Computed values

OH-terminated amorphous HfO$_{2}$ (6.7 OH nm⁻²), bis(ethylcyclopentadienyl)ruthenium adsorbed, 1.19 nm² cell by rev-vdW-DF2//r2SCAN+rVV10 (remark: not checked against measurements; crowded by its periodic images; one patch of a glass that a learned potential made) => molecular adsorption energy (negative if bound) -1.16 eV
isolated neutral Au–Hg diatomic system, lowest electronic state found, spin-unrestricted by scalar-relativistic ωB97M-V (remark: unlike r2SCAN's) => net unpaired electron count at an internuclear distance of 0.45 Å 3
OH-terminated amorphous SiO$_{2}$ (4.1 OH nm⁻²), reaction C3H9Si* + H2 → C3H10Si + H* at a full inhibitor layer of hexamethyldisilazane (bound by SiMe3(NHSiMe3) + H* → SiC3H9* + SiC3H11N; 2.8 per nm²), 1.45 nm² cell by HSE06-D3(BJ)//r2SCAN+rVV10 (remark: r2SCAN+rVV10 missed its lab check on layers' densities and losses; one patch of a glass that a learned potential made; the slab has a lower form) => transition-state energy relative to the adsorbed state 2.49 eV, transition-state energy relative to the separated reactants 2.45 eV, reaction energy before product desorption, relative to the separated reactants 0.74 eV, E(separated products) − E(separated reactants) 1.21 eV, energy required to desorb the gaseous product 0.47 eV
ruthenium at the Σ5 [001](310) symmetrical tilt grain boundary in fcc copper, substituting for Cu, 4.95 solute atoms per nm² by LDA + Landauer transport (remark: the same calculation in r2SCAN missed its lab check on pure metals' clean boundaries; what a magnetic solute adds depends strongly on the functional; the functionals differ on the solute's moment; may not be converged; its magnetic state is unsure) => spin-up specific resistance 1.25 fΩ m², spin-down specific resistance 1.25 fΩ m²
non-crystalline InGaZnO$_{4}$, H atom (of a hydroxyl; nearest O at 0.993 and 1.77 Å; its O has Ga at 1.87 Å (which has 4 O), In at 2.27 Å (5 O)) at an O vacancy holding two H (charge +2; as one H on metal and a hydroxyl; the missing O was bonded to 3 In and 1 Ga; nearest metals In at 2.1 Å, In at 2.2 Å, Ga at 2.3 Å, In at 2.4 Å and Ga at 3.4 Å) by LAK on r2SCAN geometries (remark: such values missed their lab check, which had only other elements; a learned potential made the glass) => quadrupolar coupling C_Q(²H) 0.214 MHz, EFG asymmetry parameter η 0.01
freestanding ZrO$_{2}$ membrane with (100) faces and 6 cation layers, derived from the monoclinic P21/c polymorph, bare by r2SCAN+rVV10 (remark: not checked against measurements) => σ$_{surf}$ along the 5.23 Å cell vector (tension-positive convention) 0.71 N/m, surface stress perpendicular to the 5.23 Å cell edge (tensile positive) -0.63 N/m, magnitude of the surface stress f$_{xy}$ (x along the 5.23 Å cell edge) 0.00 N/m
amorphous oxide of Ga and Zn in the atomic ratio 5:1, H atom (neighbours Ga at 1.58 Å (which has 3 O), Ga at 1.77 Å (4 O); nearest O at 2.30 and 2.46 Å) at an O vacancy holding two H (charge +1; as unbonded H and H on metal; the missing O was bonded to 3 Ga; nearest metals Ga at 1.7 Å, Ga at 2.1 Å, Ga at 2.5 Å, Ga at 3.0 Å and Ga at 3.4 Å) by HSE06 on r2SCAN geometries (remark: a learned potential made the glass; this form is never the stable one in HSE06) => isotropic hyperfine constant A$_{iso}$ of ¹H 5.2 MHz, ¹H HFCC (smallest-magnitude principal component) 3.2 MHz, ¹H A-tensor principal value (middle by absolute value) 3.4 MHz, largest-magnitude eigenvalue of the ¹H hyperfine matrix 9.1 MHz
freestanding Hf$_{0.5}$Zr$_{0.5}$O$_{2}$ membrane with (110) faces and 8 cation layers, derived from the polar oIII polymorph (Pca2_1), polar axis c, Hf and Zr in alternate planes, at -3% biaxial strain, bare by one-shot HSE06 on r2SCAN+rVV10 orbitals and geometries (remark: not checked against measurements; it may have no barrier to the lower form; only metastable; the k-mesh can miss a band edge) => E$_{vac}$ − E$_{CBM}$(bulk) averaged over both faces 1.00 eV
elementary step CCC* → C2* + C* on CoAl(110) with mixed Al/Co termination by rev-vdW-DF2 => TS bond distance of the cleaving C–C bond 1.86 Å, rigid-slab imaginary frequency at the first-order saddle point, given as a positive number 384 cm⁻¹, net atomic Bader charges summed over the adsorbate in the transition state -2.68 e, zero-point energy correction to the forward activation energy -0.03 eV
(Zn, W) co-doped layered hexagonal AlN with 6.25% Zn and 2.08% W on the cation sites, layers held flat, stress-free, one quasi-random Al44Zn3WN48 cell by GGA-PBEsol (remark: not checked against measurements) => a-axis length 3.310 Å, lattice constant c 4.195 Å
LaRh2P2 (space group P4/nmm), r2SCAN structure by GGA-PBEsol => average Fermi velocity 3.66 ×10⁵ m/s
gas-phase EI fragmentation ZrH$_{2}$Cl$_{2}$ + e⁻ → [ZrH$_{2}$Cl]⁺ + Cl + 2e⁻ by ωB97M-V//ωB97X-D3(BJ) (remark: not checked against measurements) => thermochemical threshold at 0 K 12.69 eV
C2(ads) on NiSi(111) with Ni/Si termination by optB88-vdW//rev-vdW-DF2 (remark: the same calculation in rev-vdW-DF2 missed its lab check) => formation energy w.r.t. CH$_{4}$(g) + H$_{2}$(g) 3.57 eV
freestanding (11-20)-oriented film of wurtzite AlN (P63mc, 3 cation layers thick), bare by HSE06 on r2SCAN+rVV10 geometries (remark: this method missed its lab check; the k-mesh can miss a band edge) => ionisation energy I from bulk E$_{v}$ (mean of top and bottom faces) 6.41 eV
Pd (palladium) (space group Fm-3m, cubic), In solute atom at the (111) surface, unreconstructed, with the B step (close-packed, with a triangular microfacet), on the vicinal (332) surface with terraces 12.7 Å wide, one In per 8.2 Å of step, with In attached to the step as an adatom by GGA-PBEsol (remark: converged only to about 0.04 eV) => work-function shift Δφ with respect to the clean surface -0.13 eV
brookite TiO$_{2}$ supercell of 8 formula units with 1 Ti replaced by Zn and 1 O removed, lowest arrangement found, stress-free by GGA-PBEsol (remark: the same calculation in r2SCAN+rVV10 missed its lab check; these methods wrongly put other TiO2 phases below rutile; the brookite cell's phonons weren't tested) => ΔE vs. rutile -29.2 meV per formula unit
Ge (germanium) (space group Fd-3m, cubic), PKA on the Ge sublattice, bonded to 4 Ge, 144-atom cell at 0 K, kicked about 3° off [110], 37° from pointing at a bonded neighbour, on a line that passes 0.2 Å from the Ge atom 4.0 Å ahead by r2SCAN molecular dynamics (remark: not checked against measurements; from the kinematics of one head-on collision with a free atom) => E$_{min}$ of Xe ions to transfer E$_{d}$ (any surviving defect) 33.9 eV, threshold electron energy for any lasting knock-on damage 635 keV
GaN with 16.7% cation-site Gd doping in the layered-hexagonal (h-BN-type) phase, layers held planar, stress-free, one quasi-random Ga40Gd8N48 cell by DFT-LDA (remark: the same calculation in HSE06 missed its lab check; 4f levels left out) => calculated energy gap (counting any defect levels) 1.3 eV
glassy SrTiO$_{3}$, reaction Ti-O + H2O → Ti-OH + H-O of one molecule with one Ti-O bond, at one 1.8 Å bond picked for a low transition state, with the attacked Ti bonded to 5 O, and the leaving O to 1 Ti and 3 Sr at angles of 100°, 100° and 106° to the bond by PBE0-D3(BJ) on r2SCAN+rVV10 geometries (remark: a learned potential made the glass) => calculated band gap E$_{g}$ at Γ of the pristine host (no molecule present) 5.65 eV, calculated Γ-point electronic gap of the cell in the initial state (molecule in place, not yet reacted) 5.60 eV
CH$_{3}$NHC(ads) → CH$_{3}$NC(ads) + H(ads) on the Ni(111) surface by harmonic transition-state theory on r2SCAN+rVV10//rev-vdW-DF2 (remark: the same calculation in rev-vdW-DF2 missed its lab check on barriers) => log₁₀ of the forward rate constant k$_{f}$ (s⁻¹) at 200 °C 1.0, log₁₀ of the forward rate constant k$_{f}$ (s⁻¹) at 300 °C 3.0, log₁₀ of the forward rate constant k$_{f}$ (s⁻¹) at 400 °C 4.4, log10 of the reverse reaction rate per site in s⁻¹ at unit coverages and 300 °C 1.6
interstitial vanadium inside the layer in free-standing monolayer 2H-WS2 by HSE06 hybrid DFT (remark: the same atoms are lower as another defect; such values missed their lab check) => (+1/0) thermodynamic transition level above the valence band edge 0.32 eV, (+1/0) thermodynamic transition level below the conduction band edge 2.04 eV, ε(+1/0) vs. vacuum -5.79 eV, (0/-1) thermodynamic transition level above the valence band edge 1.30 eV, (0/-1) thermodynamic transition level below the conduction band edge 1.06 eV, ε(0/-1) vs. vacuum -4.81 eV
H-terminated Si(110) (one H per surface Si atom), etch step (*Si)(*SiH)2SiH + CF3(g) → (*Si)(*SiH)2Si• + CHF3(g) (CF3• taking H), 1.25 nm² cell by r2SCAN+rVV10 => Δμ$_{z}$ per cell (TS − initial surface, z pointing out of the surface) -0.11 e Å, TS Hirshfeld charge (reacting Si atom) 0.05 e, TS Hirshfeld charge (reacting H atom) -0.08 e, TS Hirshfeld charge (reacting C atom) 0.26 e, change in outward dipole moment per cell after the reaction step and removal of any gaseous product, relative to the surface before the step -0.01 e Å
bare Mo(110), inhibitor layer of 1-hexyne (bound by BuCCH → C6H9* + ½ H2), 1.54 nm² cell by RPBE//r2SCAN+rVV10 (remark: r2SCAN+rVV10 missed its lab check on layers' densities and losses) => θ$_{sat}$, until sites run out or further molecules gain over 2.0 eV less than the first 4.6 molecules per nm²
aqueous oxidation of the Si-H bond of Si(OSiH3)3-H (a cluster model of silicon's native oxide) by H2O2 with HF, 3 further explicit waters, etchant at 1 mol/L, its parts already together, multistep oxidation by LC-ωPBE-D3(BJ)/SMD//B3LYP-D4 (remark: this method missed its lab check; in ωB97M-V/SMD it lies below a neighboring minimum, so is no barrier from that side) => ΔG at 25 °C from the separated reactants to the first transition state (Si–O bond formation with hydrogen transfer) 75.7 kJ/mol